{"formula": "MoMnNi14", "sg": "P4/mmm", "case": "Fe_Ni (site 1 of 5), 1 out of 28", "xc": "DFT-PBEsol", "density of electronic states g(E) within roughly 0.4 eV on either side of the Fermi level [states/eV per atom]": 1.330, "spin polarization around the Fermi energy [%]": -18.35, "net spin magnetic moment per cell [μ_B]": 17.31, "maximum spin magnetic moment on a single atom [μ_B]": 3.103}
{"formula": "Mg2PtPd", "sg": "Cmmm", "case": "neutral Mg vacancy, 32-atom cell", "xc": "WC", "density of electronic states g(E) within roughly 0.4 eV on either side of the Fermi level [states/eV per atom]": 0.238}
{"formula": "Ba2YPdO6", "sg": "Fm-3m", "case": "La substituting for Y, 1 in 4", "xc": "r2SCAN+SOC", "density of electronic states g(E) within roughly 0.4 eV on either side of the Fermi level [states/eV per atom]": 0.778}
{"formula": "RuIrO4", "sg": "Cmmm", "case": "neutral C interstitial, 24-atom cell", "xc": "DFT-PBEsol", "density of electronic states g(E) within roughly 0.4 eV on either side of the Fermi level [states/eV per atom]": 0.445}
{"formula": "Nb2InC MAX phase", "sg": "P63/mmc", "case": "neutral Nb vacancy, 32-atom cell", "xc": "r2SCAN+rVV10", "density of electronic states g(E) within roughly 0.4 eV on either side of the Fermi level [states/eV per atom]": 0.416}
{"formula": "YNiSn", "sg": "P31m", "case": "neutral V_Ni (next to 6 Sn and 3 Y), simulation box of 27 atoms", "xc": "DFT (LDA)", "density of electronic states g(E) within roughly 0.4 eV on either side of the Fermi level [states/eV per atom]": 0.542}
{"formula": "Zr6RhSb2", "sg": "P31m", "case": "neutral Rh_i, simulation box of 27 atoms", "xc": "DFT-PBEsol", "density of electronic states g(E) within roughly 0.4 eV on either side of the Fermi level [states/eV per atom]": 0.770}
{"formula": "La5Cu2Bi", "sg": "I4/mcm", "xc": "DFT-PBEsol", "density of electronic states g(E) within roughly 0.4 eV on either side of the Fermi level [states/eV per atom]": 1.276}
{"formula": "HfCoAl5", "sg": "P4/mmm", "case": "neutral Al_Hf, simulation box of 28 atoms", "xc": "DFT-HSE06", "density of electronic states g(E) within roughly 0.4 eV on either side of the Fermi level [states/eV per atom]": 0.283}
{"formula": "Sc4AgGa2Al", "sg": "R-3m", "xc": "DFT-r2SCAN", "density of electronic states g(E) within roughly 0.4 eV on either side of the Fermi level [states/eV per atom]": 0.660}
{"formula": "Ta2NbIn2S6", "sg": "C2", "xc": "DFT-HSE06", "density of electronic states g(E) within roughly 0.4 eV on either side of the Fermi level [states/eV per atom]": 0.208}
{"formula": "WMoRu3Co3", "sg": "P-6m2", "case": "Fe_Ru, 1 out of 9", "xc": "r2SCAN+rVV10", "density of electronic states g(E) within roughly 0.4 eV on either side of the Fermi level [states/eV per atom]": 0.826}
{"formula": "GaAl3N2As2", "sg": "Pm", "case": "Si_Al (site 1 of 3), 1 out of 12", "xc": "DFT-HSE06", "density of electronic states g(E) within roughly 0.4 eV on either side of the Fermi level [states/eV per atom]": 0.082}
{"formula": "ruthenium dioxide", "sg": "P4_2/mnm", "xc": "r2SCAN+D3(BJ)-ATM", "density of electronic states g(E) within roughly 0.4 eV on either side of the Fermi level [states/eV per atom]": 0.592}
{"formula": "Mg2PtGaO6", "sg": "R3", "xc": "HSEsol", "density of electronic states g(E) within roughly 0.4 eV on either side of the Fermi level [states/eV per atom]": 0.296}
{"formula": "YRhAl5", "sg": "P4/mmm", "case": "neutral V_Al (12-fold site), simulation box of 56 atoms", "xc": "DFT-r2SCAN", "density of electronic states g(E) within roughly 0.4 eV on either side of the Fermi level [states/eV per atom]": 0.271}
{"formula": "cubic BaMoO3", "case": "Se_Mo, 1 out of 8", "xc": "TM", "density of electronic states g(E) within roughly 0.4 eV on either side of the Fermi level [states/eV per atom]": 0.373}
{"formula": "La4CuPdSn8", "sg": "Cm", "xc": "BLYP", "density of electronic states g(E) within roughly 0.4 eV on either side of the Fermi level [states/eV per atom]": 0.400}
{"formula": "Ag2CuSbS4", "sg": "I-42m", "xc": "DFT-HSE06", "remark": "doubtful: the average over energy may be far from the value at the Fermi level itself, and can even change the other way", "density of electronic states g(E) within roughly 0.4 eV on either side of the Fermi level [states/eV per atom]": 0.017}
{"formula": "WSi4C5", "sg": "R3m", "case": "neutral V_Si (site 2 of 4), simulation box of 40 atoms", "xc": "DFT-r2SCAN", "density of electronic states g(E) within roughly 0.4 eV on either side of the Fermi level [states/eV per atom]": 0.220}
{"formula": "Hf6Fe5Rh", "sg": "C2/m", "case": "Zn_Fe (site 2 of 3), 1 out of 10", "xc": "DFT-r2SCAN", "density of electronic states g(E) within roughly 0.4 eV on either side of the Fermi level [states/eV per atom]": 0.517, "spin polarization around the Fermi energy [%]": 28.36, "net spin magnetic moment per cell [μ_B]": 3.079, "maximum spin magnetic moment on a single atom [μ_B]": 1.113}
{"formula": "YIrGe", "sg": "Pnma", "xc": "BEEF-vdW", "density of electronic states g(E) within roughly 0.4 eV on either side of the Fermi level [states/eV per atom]": 0.439}
{"formula": "Sc5AsSe4", "sg": "Immm", "case": "neutral V_Se (site 1 of 2), simulation box of 30 atoms", "xc": "DFT (LDA)", "density of electronic states g(E) within roughly 0.4 eV on either side of the Fermi level [states/eV per atom]": 0.590}
{"formula": "C14 Laves phase Na2Ba", "sg": "P6_3/mmc", "case": "neutral V_Na (site 1 of 2), simulation box of 36 atoms", "xc": "DFT-HSE06", "density of electronic states g(E) within roughly 0.4 eV on either side of the Fermi level [states/eV per atom]": 0.736}
{"formula": "Ta2MoWN2", "sg": "P4mm", "xc": "LAK", "density of electronic states g(E) within roughly 0.4 eV on either side of the Fermi level [states/eV per atom]": 0.222}
{"formula": "ZrCr2Al4", "sg": "I4/mmm", "xc": "WC", "remark": "doubtful: the cells may differ in a second way, such as a distortion that only some of them made, so their differences needn't come from the stated change", "density of electronic states g(E) within roughly 0.4 eV on either side of the Fermi level [states/eV per atom]": 0.740}
{"formula": "BaIr", "sg": "P6_3/mmc", "case": "neutral V_Ba, simulation box of 32 atoms", "xc": "DFT-r2SCAN", "remark": "doubtful", "density of electronic states g(E) within roughly 0.4 eV on either side of the Fermi level [states/eV per atom]": 0.603}
{"formula": "TaNb2Mo9", "sg": "Immm", "xc": "DFT-HSE06", "density of electronic states g(E) within roughly 0.4 eV on either side of the Fermi level [states/eV per atom]": 0.417, "ΔH_mix relative to NbMo3 (Fm-3m) and TaMo3 (Fm-3m) [meV atom⁻¹]": -0.112}
{"formula": "Mo3Re2S7Te3", "sg": "Cm", "xc": "SOGGA", "density of electronic states g(E) within roughly 0.4 eV on either side of the Fermi level [states/eV per atom]": 0.204}
{"formula": "PtInF6", "sg": "C2/m", "xc": "optB88-vdW", "remark": "doubtful: a missing or small moment may come from starting with too little spin, or none", "density of electronic states g(E) within roughly 0.4 eV on either side of the Fermi level [states/eV per atom]": 0.345}
{"formula": "Sc3MnCu2Pb3", "sg": "Amm2", "xc": "vdW-DF", "density of electronic states g(E) within roughly 0.4 eV on either side of the Fermi level [states/eV per atom]": 0.595, "spin polarization around the Fermi energy [%]": -39.61, "maximum spin magnetic moment on a single atom [μ_B]": 3.747}
{"formula": "Sc6SbAs3S2", "sg": "P-1", "case": "W_Sc (next to 3 As, 2 S and 1 Sb), 1 out of 18", "xc": "BEEF-vdW", "density of electronic states g(E) within roughly 0.4 eV on either side of the Fermi level [states/eV per atom]": 0.369}